First-principles data

HSE06 hybrid DFT predicts that Fe2Si8As3P5 (space group P1) (P1 order with 47% unlike pairs) has a ΔHf of -0.15 eV per atom.
GGA-PBEsol predicts that IrRh2Fe3Pt2 (space group Fmmm) has a V/N of 13.4 Å³/atom.
TPSS gives NiCo3Si8 (space group Cmmm) (-2.4% biaxial strain in the (001) plane, other dimensions held) a theoretical bandgap energy of 0.00 eV.
r2SCAN meta-GGA gives PbF4 (space group C2/c) a theoretical bandgap energy of 1.94 eV.